Simulation summary

Formula, Symmetry, Case, Theory, Remark, Result
TaHfSe₂Te₂, "P2/m, monoclinic", -, BEEF-vdW, -, density of states within about 0.4 eV of the Fermi level 0.433 states/eV per atom
Ca4Zn2Al, R-3m, "Hg substituting for Al, 1 in 4", BLYP, -, density of states within about 0.4 eV of the Fermi level 0.690 states/eV per atom
Mo₇Nb₉, "Pm3̄m, cubic", "Hf-on-Nb substitution (Hf_Nb) (next to 7 Mo and 1 Nb), sublattice concentration 1/18", PBEsol, -, density of states within about 0.4 eV of the Fermi level 0.822 states/eV per atom
Ti7Al6, R-3m, "neutral Ti vacancy (6-fold site), 52-atom cell", BEEF-vdW, -, density of states within about 0.4 eV of the Fermi level 0.872 states/eV per atom
AsP, R-3m, "S substituting for P, 1 in 26", optB88-vdW, -, density of states within about 0.4 eV of the Fermi level 0.190 states/eV per atom
Co₃FeSc₂, "R3̄m, rhombohedral", "Hf-on-Sc substitution (Hf_Sc), sublattice concentration 1/8", HSE06, -, density of states within about 0.4 eV of the Fermi level 0.398 states/eV per atom; spin polarisation near the Fermi level -23.78 %; net spin moment of the cell 20.63 μB; largest spin moment on one atom 2.924 μB
Y8Hf8Zn15Cd, I4mm, -, r2SCAN+SOC, -, density of states within about 0.4 eV of the Fermi level 0.625 states/eV per atom
TaNb3C2N2, P-6m2, "neutral Ta vacancy, 32-atom cell", r2SCAN, -, density of states within about 0.4 eV of the Fermi level 0.323 states/eV per atom
RhCr₂, "Fd3̄m, cubic", "Co-on-Rh substitution (Co_Rh), sublattice concentration 1/8", r2SCAN, -, density of states within about 0.4 eV of the Fermi level 0.817 states/eV per atom
A15 Nb3Sn, Pm-3n, -, BLYP, -, density of states within about 0.4 eV of the Fermi level 1.195 states/eV per atom
Zr₅Ge₃, "Fmmm, orthorhombic", "Ga-on-Ge substitution (Ga_Ge) (9-fold site), sublattice concentration 1/12", PBEsol, -, density of states within about 0.4 eV of the Fermi level 0.916 states/eV per atom
Ti₃N, "P6₃22, hexagonal", "neutral Ar interstitial defect (Arᵢ), supercell size: 24 atoms", PBEsol, "doubtful: the average over energy may be far from the value at the Fermi level itself, and can even change the other way", density of states within about 0.4 eV of the Fermi level 0.718 states/eV per atom
ZnRh₅Sc₂B₂, "P4/mbm, tetragonal", "Se-on-B substitution (Se_B), sublattice concentration 1/8", r2SCAN, -, density of states within about 0.4 eV of the Fermi level 0.331 states/eV per atom
Ge₂Si₃C₃, "Amm2, orthorhombic", "neutral C vacancy (V_C) (site 2 of 2), supercell size: 32 atoms", PBEsol, -, density of states within about 0.4 eV of the Fermi level 0.152 states/eV per atom
Mo₄As₅P, "Cm, monoclinic", -, LDA, -, density of states within about 0.4 eV of the Fermi level 0.287 states/eV per atom
Bi₃Pd₁₂Zr, "P4/mmm, tetragonal", -, r2SCAN+D3(BJ)-ATM, -, density of states within about 0.4 eV of the Fermi level 0.499 states/eV per atom
SnScO₂, "R3̄m, rhombohedral", "neutral Sn vacancy (V_Sn), supercell size: 28 atoms", GAM, -, density of states within about 0.4 eV of the Fermi level 0.101 states/eV per atom
Fe2P-type Pt₂Ge, "P6̄2m, hexagonal", "Mg-on-Ge substitution (Mg_Ge) (site 1 of 2), 16.7% Mg doping", r2SCAN, doubtful: this method may have relaxed the cell to another structure than the given one, density of states within about 0.4 eV of the Fermi level 0.329 states/eV per atom
Pd₆BaSb₄, "P6̄m2, hexagonal", "Ge-on-Sb substitution (Ge_Sb) (9-fold site), sublattice concentration 1/12", PBEsol, -, density of states within about 0.4 eV of the Fermi level 0.484 states/eV per atom
InAg₂Sr₅, "Fmmm, orthorhombic", "Na-on-Sr substitution (Na_Sr) (9-fold site), sublattice concentration 1/20", r2SCAN+SOC, -, density of states within about 0.4 eV of the Fermi level 0.681 states/eV per atom
La2FePdO6, R-3, -, PBEsol+U, not the ground state, density of states within about 0.4 eV of the Fermi level 0.201 states/eV per atom; spin polarisation near the Fermi level -82.99 %; largest spin moment on one atom 4.019 μB
Sn₄Ir₄Sr₃, "I4̄2m, tetragonal", -, HISS, -, density of states within about 0.4 eV of the Fermi level 0.407 states/eV per atom
anti-ThCr2Si2-type BiGd₂O₂, -, "F-on-O substitution (F_O), 25% F doping", r2SCAN, -, density of states within about 0.4 eV of the Fermi level 0.186 states/eV per atom; spin polarisation near the Fermi level -3.60 %; net spin moment of the cell 27.92 μB; largest spin moment on one atom 6.903 μB
BiAu₂In, "Cm, monoclinic", -, r2SCAN, -, density of states within about 0.4 eV of the Fermi level 0.354 states/eV per atom